gaseous Ir(OH)2, name: dihydroxoiridium; PBE0-D3(BJ)//ωB97X-D3(BJ) (remark: not checked against measurements); vertical photodetachment energy of the anion 2.05 eV
gaseous Co(O)H2, name: dihydridooxocobalt; ωB97M-V//ωB97X-D3(BJ) (remark: not checked against measurements; the double hybrid and the other functionals disagree; a ground state's spin is unsure); vertical photodetachment energy of the anion 2.46 eV
gaseous HfCl(NMe2)3, name: chlorotris(dimethylamido)hafnium; PBE0-D3(BJ)//ωB97X-D3(BJ) (remark: not checked against measurements; the ion is at best metastable); vertical photodetachment energy of the anion 0.96 eV
gaseous GeH2MeCl, name: chloro(methyl)germane; CCSD(T)//ωB97X-D3(BJ) (remark: not checked against measurements; the ion is at best metastable); vertical photodetachment energy of the anion 2.04 eV
gaseous CF3CF=CH2, name: 2,3,3,3-tetrafluoropropene; CCSD(T)//ωB97X-D3(BJ) (remark: not checked against measurements; the ion is at best metastable); vertical photodetachment energy of the anion 0.38 eV
gaseous Mn(EtCp)2, name: bis(ethylcyclopentadienyl)manganese; B2GP-PLYP-D3(BJ)//ωB97X-D3(BJ) (remark: not checked against measurements); vertical photodetachment energy of the anion 1.39 eV
gaseous Ti(NCO)4, name: tetrakis(isocyanato)titanium; ωB97M-V//ωB97X-D3(BJ) (remark: not checked against measurements; far from the other functionals); vertical photodetachment energy of the anion 3.88 eV
gaseous PtI3, name: platinum triiodide; B2GP-PLYP-D3(BJ)//ωB97X-D3(BJ) (remark: not checked against measurements; includes a large, rough spin-orbit shift; probably a little low, as the bonds to iodine come out too short); vertical photodetachment energy of the anion 3.76 eV
gaseous ZrCl2I, name: dichloroiodozirconium; CCSD(T)//ωB97X-D3(BJ) (remark: not checked against measurements; a ground state's spin is unsure; probably a little low, as the bonds to iodine come out too short); vertical photodetachment energy of the anion 1.72 eV
gaseous CF3Cl, name: chlorotrifluoromethane; CCSD(T)//ωB97X-D3(BJ) (remark: not checked against measurements; spin-contaminated); vertical photodetachment energy of the anion (markedly stretched structure) 3.11 eV
gaseous MoCp(allyl)(CO), name: (allyl)(carbonyl)(cyclopentadienyl)molybdenum; PBE0-D3(BJ)//ωB97X-D3(BJ) (remark: not checked against measurements); vertical photodetachment energy of the anion 1.59 eV
gaseous TiH2, name: titanium dihydride; B2GP-PLYP-D3(BJ)//ωB97X-D3(BJ) (remark: not checked against measurements; a ground state's spin is unsure; not a one-electron transition, so may not be a spectrum's first strong band); vertical photodetachment energy of the anion 0.61 eV
gaseous WOBr2, name: dibromooxotungsten; ωB97M-V//ωB97X-D3(BJ) (remark: not checked against measurements); vertical photodetachment energy of the anion 2.14 eV
gaseous InH3(NMe3), name: trihydrido(trimethylamine)indium; CCSD(T)//ωB97X-D3(BJ) (remark: not checked against measurements; the ion is at best metastable); VDE (fragmented anion, loosely held together) 1.30 eV
gaseous N2H, name: diazenyl radical; B2GP-PLYP-D3(BJ)//ωB97X-D3(BJ) (remark: not checked against measurements); VDE (fragmented anion, loosely held together) 0.56 eV
gaseous CH2=CHCN, name: acrylonitrile; r2SCAN-D4//ωB97X-D3(BJ) (remark: not checked against measurements; more diffuse functions might bind the anion more; the ion is at best metastable); vertical photodetachment energy of the anion 0.26 eV
gaseous RhI2, name: rhodium diiodide; r2SCAN-D4//ωB97X-D3(BJ) (remark: not checked against measurements; probably a little low, as the bonds to iodine come out too short); vertical photodetachment energy of the anion 3.30 eV
gaseous C2F3Cl, name: chlorotrifluoroethylene; r2SCAN-D4//ωB97X-D3(BJ) (remark: not checked against measurements); vertical photodetachment energy of the anion 3.02 eV
gaseous IrO2Br2, name: dibromodioxoiridium; CCSD(T)//ωB97X-D3(BJ) (remark: not checked against measurements; spin-contaminated); vertical photodetachment energy of the anion 5.35 eV
gaseous OsF4, name: osmium tetrafluoride; r2SCAN-D4//ωB97X-D3(BJ) (remark: not checked against measurements); vertical photodetachment energy of the anion 3.90 eV
gaseous Ge(OH)(dmamp), name: (1-dimethylamino-2-methyl-2-propoxo)(hydroxo)germanium; PBE0-D3(BJ)//ωB97X-D3(BJ) (remark: not checked against measurements; the ion is at best metastable); anion VDE (rearranged anion structure) 0.63 eV
gaseous BCl(PH3), name: chloro(phosphine)boron; ωB97M-V//ωB97X-D3(BJ) (remark: not checked against measurements); anion VDE (rearranged anion structure) 0.73 eV
gaseous CHFClBr, name: bromochlorofluoromethane; B2GP-PLYP-D3(BJ)//ωB97X-D3(BJ) (remark: not checked against measurements; not a one-electron transition, so may not be a spectrum's first strong band); VDE (fragmented anion, loosely held together) 3.78 eV
gaseous Ge(OH)(dmap), name: (1-dimethylamino-2-propoxo)(hydroxo)germanium; B2GP-PLYP-D3(BJ)//ωB97X-D3(BJ) (remark: not checked against measurements; the ion is at best metastable); anion VDE (rearranged anion structure) 0.67 eV
gaseous Mo(CO)(CNMe), name: carbonyl(methyl isocyanide)molybdenum; CCSD(T)//ωB97X-D3(BJ) (remark: not checked against measurements); vertical photodetachment energy of the anion 1.64 eV
gaseous VO2Br, name: bromodioxovanadium; PBE0-D3(BJ)//ωB97X-D3(BJ) (remark: not checked against measurements; the double hybrid and the other functionals disagree); vertical photodetachment energy of the anion 3.44 eV
gaseous ZrI3, name: zirconium triiodide; CCSD(T)//ωB97X-D3(BJ) (remark: not checked against measurements; a ground state's spin is unsure; probably a little low, as the bonds to iodine come out too short); vertical photodetachment energy of the anion 1.83 eV
gaseous SiHFCl2, name: dichlorofluorosilane; CCSD(T)//ωB97X-D3(BJ) (remark: not checked against measurements); vertical photodetachment energy of the anion 2.56 eV
gaseous PtMe2(cod), name: (1,5-cyclooctadiene)dimethylplatinum; r2SCAN-D4//ωB97X-D3(BJ) (remark: not checked against measurements; more diffuse functions might bind the anion more; the ion is at best metastable); vertical photodetachment energy of the anion 0.18 eV
gaseous C2N2, name: cyanogen; B2GP-PLYP-D3(BJ)//ωB97X-D3(BJ) (remark: not checked against measurements); vertical photodetachment energy of the anion 0.53 eV
gaseous Ni(acac)2, name: bis(acetylacetonato)nickel; r2SCAN-D4//ωB97X-D3(BJ) (remark: not checked against measurements); vertical photodetachment energy of the anion 1.56 eV
gaseous CF2, name: difluorocarbene; CCSD(T)//ωB97X-D3(BJ) (remark: not checked against measurements); vertical photodetachment energy of the anion 0.72 eV